DFT results

Formula  Space group  Theory  Calculated band gap [eV]
orthorhombic Hg4MgZnSe4Te2  C222  LAK  0.21